Calculated properties

Task: estimate the r²SCAN result for the (021) surface of Ag2SiS3 (Cc).
Answer: E_surf 0.38 J/m²

Q: What does r²SCAN give for the GaPdSc(101) surface (Pnma, #62)?
A: The E_surf is 1.31 J/m².

Task: estimate the r²SCAN result for the (100) surface of orthorhombic NdCoO3 (Pnma) (no spin).
Answer: E_surf 1.67 J/m²

Q: What does r²SCAN give for the (100) surface of stishovite (SiO2) (P42/mnm)?
A: The E_surf is 1.34 J/m².
Experiment gives SiO2 (phase not stated) a mean surface energy of 0.287 J/m².

Task: estimate the r²SCAN result for the CTi2Tl MAX phase(10-10) surface.
Answer: E_surf 1.80 J/m²

Q: What does r²SCAN give for the (023) surface of Hf3O3N2 (Cmcm)?
A: The E_surf is 1.29 J/m².

Task: estimate the r²SCAN result for the Sn4TcZn(114) surface (I4/mcm, #140).
Answer: E_surf 0.90 J/m²

Task: estimate the r²SCAN result for the O6SbTiY(11-22) surface (P312, #149).
Answer: E_surf 1.16 J/m²

Q: What does r²SCAN give for the AlGaO3(0001) surface (R32, #155)?
A: The E_surf is 1.52 J/m².

Q: What does r2SCAN+rVV10 give for a (10-10) slab of BZT (Ba3O9Ta2Zn)?
A: The E_surf is 1.35 J/m².

Q: What does r²SCAN give for the (11-1) surface of Ag2HgSiSeS3 (Cm) (remark: perhaps lowered by a distortion)?
A: The E_surf is 0.32 J/m².

Q: What does r2SCAN+rVV10 give for the (10-14) surface of RbCeTe2 (R-3m)?
A: The E_surf is 0.38 J/m².

Task: estimate the r²SCAN result for the (001) surface of ScGeO (P4/nmm).
Answer: E_surf 1.06 J/m²

Task: estimate the r²SCAN result for the AlCuHg2S4(110) surface (I-42m, #121).
Answer: E_surf 0.39 J/m²

Q: What does r2SCAN+rVV10 give for the Be2CuGaTe4(102) surface (I-4, #82)?
A: The E_surf is 0.55 J/m².

Task: estimate the r²SCAN result for the (102) surface of CuCd2GaSe4 (I-42m).
Answer: E_surf 0.40 J/m²